Formula	Space group	Theory	ΔH_f [eV atom⁻¹]
Hg₂Mo₂O₉Te	#14	r2SCAN+rVV10	-1.54
CNbTi	#156	DFT-r2SCAN	-0.63